Calculated properties

Q: What does scalar-relativistic r2SCAN give for an isolated neutral H–Ca atom pair (state: lowest found, energy reference: free atoms) (remark: not checked against measurements)?
A: The pair potential V(r) at r = 0.25 Å is 351.1 eV, the pair potential V(r) at r = 0.3 Å is 247.5 eV, the pair potential V(r) at r = 0.35 Å is 178.1 eV, the pair potential V(r) at r = 0.4 Å is 129.9 eV, the pair potential V(r) at r = 0.45 Å is 96.02 eV and the pair potential V(r) at r = 0.5 Å is 71.90 eV.

Q: What does scalar-relativistic Hartree-Fock give for an isolated neutral Kr–Au atom pair (state: lowest found, energy reference: free atoms) (remark: not checked against measurements)?
A: The pair potential V(r) at r = 0.8 Å is 632.2 eV, the pair potential V(r) at r = 0.9 Å is 390.1 eV, the pair potential V(r) at r = 1 Å is 243.4 eV, the pair potential V(r) at r = 1.1 Å is 154.5 eV, the pair potential V(r) at r = 1.2 Å is 99.99 eV and the pair potential V(r) at r = 1.3 Å is 65.69 eV.

Task: estimate the scalar-relativistic LDA result for an isolated neutral Xe–Hf atom pair (state: lowest found, energy reference: free atoms) (remark: not checked against measurements; lacks spin-orbit coupling, which matters here).
Answer: pair potential V(r) at r = 2 Å 6.678 eV, pair potential V(r) at r = 2.2 Å 2.901 eV, pair potential V(r) at r = 2.4 Å 1.121 eV, pair potential V(r) at r = 2.6 Å 0.332 eV, pair potential V(r) at r = 2.8 Å 0.007 eV and pair potential V(r) at r = 3 Å -0.112 eV

Q: What does scalar-relativistic PBE0 give for an isolated neutral Cu–Ga atom pair (state: lowest found, energy reference: free atoms) (remark: not checked against measurements)?
A: The pair potential V(r) at r = 0.25 Å is 9290.2 eV, the pair potential V(r) at r = 0.3 Å is 6067.2 eV, the pair potential V(r) at r = 0.35 Å is 4100.9 eV, the pair potential V(r) at r = 0.4 Å is 2758.3 eV, the pair potential V(r) at r = 0.45 Å is 1916.6 eV and the pair potential V(r) at r = 0.5 Å is 1378.1 eV.

Task: estimate the scalar-relativistic CCSD(T) result for an isolated pair of neutral Ne and As atoms (lowest electronic state found, relative to the separate atoms) (remark: not checked against measurements).
Answer: pair potential V(r) at r = 1.6 Å 5.108 eV, pair potential V(r) at r = 1.8 Å 3.249 eV, pair potential V(r) at r = 2 Å 1.936 eV, pair potential V(r) at r = 2.2 Å 1.053 eV, pair potential V(r) at r = 2.4 Å 0.563 eV and pair potential V(r) at r = 2.6 Å 0.296 eV

Task: estimate the scalar-relativistic PBE0 result for an isolated neutral Zn–Br atom pair (state: lowest found, energy reference: free atoms) (remark: not checked against measurements).
Answer: pair potential V(r) at r = 1.2 Å 43.63 eV, pair potential V(r) at r = 1.3 Å 27.62 eV, pair potential V(r) at r = 1.4 Å 17.12 eV, pair potential V(r) at r = 1.5 Å 10.18 eV, pair potential V(r) at r = 1.6 Å 5.593 eV and pair potential V(r) at r = 1.8 Å 0.665 eV

Task: estimate the scalar-relativistic Hartree-Fock result for an isolated neutral Kr–Mo atom pair (state: lowest found, energy reference: free atoms) (remark: not checked against measurements).
Answer: pair potential V(r) at r = 3.5 Å 0.146 eV

Q: What does scalar-relativistic PBE0 give for an isolated neutral Tc–W atom pair (state: lowest found, energy reference: free atoms) (remark: not checked against measurements; lacks spin-orbit coupling, which matters here)?
A: The pair potential V(r) at r = 1.8 Å is -2.122 eV and the pair potential V(r) at r = 2 Å is -3.300 eV.